Computed values

rev-vdW-DF2//r2SCAN+rVV10 gives the reaction Ge-H* + AsH3 → Ge-AsH2* + H2 on H/Si$_{0.5}$Ge$_{0.5}$(100)-(2×1) (two H per dimer, one on each atom) (surface cell area 1.22 nm²) (remark: r2SCAN+rVV10 missed its lab check on barriers; one random arrangement of the alloy) an activation energy E$_{a}$ referenced to the adsorbed state of 1.66 eV and a ΔE‡ relative to the separated reactants of 1.45 eV. rev-vdW-DF2//r2SCAN+rVV10 predicts that the etch step (*Ge)(*GeH)GeF2 + HF(g) + H2O(g) → (*Ge)GeF3 + *GeH2 + H2O(g) (HF breaking the Ge-Ge chain bond, with H2O as the proton's relay; once the site has reacted with 1 HF) on hydrogen-terminated germanium (110) with one Ge-H bond per top-layer atom (cell area 1.36 nm²) (remark: r2SCAN+rVV10 missed its lab check on barriers) has a forward barrier from the adsorbed state of 1.50 eV, a saddle-point energy relative to the separated-reactant asymptote of 0.61 eV and a reverse activation energy relative to the adsorbed products of 0.71 eV. ωB97M-V//r2SCAN+rVV10 gives the reaction Mo(cht)(CO)3 → Mo(cht)(CO)2* + CO (Mo(cht)(CO)3 = tricarbonyl(cycloheptatriene)molybdenum) on a-Al$_{2}$O$_{3}$ slab with 7.2 surface OH per nm² (surface cell area 1.11 nm²) (remark: r2SCAN+rVV10 missed its lab check on barriers; one patch of a glass that a learned potential made; the slab has a lower form) an activation energy E$_{a}$ referenced to the adsorbed state of 1.35 eV and a ΔE‡ relative to the separated reactants of 0.18 eV. ωB97M-V//r2SCAN+rVV10 with a CCSD(T) cluster correction predicts that the reaction O-H* + SiMe3(NHSiMe3) → O-SiMe3* + SiMe3(NH2) (first ligand exchange) on silanol-terminated SiO$_{2}$(101) in the α-cristobalite structure, α$_{OH}$ = 4.9 OH/nm² (single silanols only) (1.63 nm² supercell) (remark: r2SCAN+rVV10 missed its lab check on barriers) has an E$_{a}$ (relative to the adsorbed state) of 0.82 eV, a ΔE$_{TS}$ with reactants at infinite separation as reference of -0.09 eV, a reverse activation energy from the adsorbed products of 1.21 eV and an energetic span of the reaction path, desorption included (largest rise from any state to a later one) of 0.82 eV. rev-vdW-DF2//r2SCAN+rVV10 gives the reaction Si-H* + MoO2Cl2 → Si-MoO2Cl* + HCl (ligand exchange on a hydrogen-ended surface) on Si(111), with one H on each top Si atom (1.15 nm² cell) (remark: not checked against measurements) an E$_{a}$ (relative to the adsorbed state) of 1.44 eV, a ΔE$_{TS}$ with reactants at infinite separation as reference of 1.15 eV, a reverse activation energy from the adsorbed products of 0.74 eV and an energetic span of the reaction path, desorption included (largest rise from any state to a later one) of 1.44 eV. HSE06-D3(BJ)//r2SCAN+rVV10 predicts that the etch step (*N)2(*NH)Si(OH) + H2O(g) → (*N)2Si(OH)2···*NH2 (H2O adding across the Si-N back bond (to *NH)) on β-Si$_{3}$N$_{4}$(0001) with 6.0 × 10¹⁴ OH/cm² and 6.0 × 10¹⁴ NH/cm² (cell area 1.50 nm²) (remark: r2SCAN+rVV10 missed its lab check on barriers; the surface is metastable, as it has a lower form) has a forward barrier from the adsorbed state of 2.08 eV, a saddle-point energy relative to the separated-reactant asymptote of 1.50 eV and a reverse activation energy of 0.48 eV. HSE06-D3(BJ)//r2SCAN+rVV10 gives the reaction O-H* + Hf(NMe2)4 → O-Hf(NMe2)3* + HNMe2 (Hf(NMe2)4 = tetrakis(dimethylamido)hafnium) at a full inhibitor layer of 1,3-dimethylimidazol-2-ylidene (bound by IMe + H* → C5H9N2*; 0.8 per nm²) on a-HfO$_{2}$ slab with 6.7 surface OH per nm² (surface cell area 1.19 nm²) (remark: not checked against measurements; crowded by its periodic images; one patch of a glass that a learned potential made) an activation energy E$_{a}$ referenced to the adsorbed state of 0.15 eV. rev-vdW-DF2//r2SCAN+rVV10 gives the reaction [C4H7O]* + Mo(cht)(CO)3 → [C4H7O]Mo(cht)(CO)2* + CO (Mo(cht)(CO)3 = tricarbonyl(cycloheptatriene)molybdenum) at a full inhibitor layer of butanal (bound by butanal → C4H7O* + ½ H2; 5.6 per nm²) on bare TiN(100) surface (surface cell area 1.78 nm²) (remark: not checked against measurements; a spectator ligand has slipped on or left its metal; its electronic state is in doubt) an activation energy E$_{a}$ referenced to the adsorbed state of 3.33 eV.